First-principles data

At the PBEsol on HSE06 geometries level, the oxygen self-interstitial (Oᵢ) in monoclinic zirconium dioxide (space group P2₁/c) (charge +1, spin 1/2, about C1 symmetry, nucleus: Zr with 8 O at 2.10 to 2.30 Å, 2.19 Å from the atom with the most spin) (remark: this charge is never the stable one; the isotropic part is numerically unsure by about 3 MHz; the isotropic part lacks core polarization) shows an a_iso(⁹¹Zr) of 7.08 MHz.
At the PBEsol on HSE06 geometries level, a vacancy of O in HfZrO4 (space group Pc) (polar orthorhombic phase, Hf and Zr in alternate (001) planes, charge -1, spin 1/2, on the O site with 2 Hf and 2 Zr at a mean 2.19 Å, about C1 symmetry, nucleus: Zr with 6 O at 2.10 to 2.42 Å, with the most spin) (remark: hardly checked against measurements for such a metal; much of the isotropic part may be the PAW potential's error; the isotropic part is numerically unsure by about 3 MHz; the orbital term is left out, and may be large; the isotropic part lacks core polarization) shows an a_iso(⁹¹Zr) of 25.8 MHz.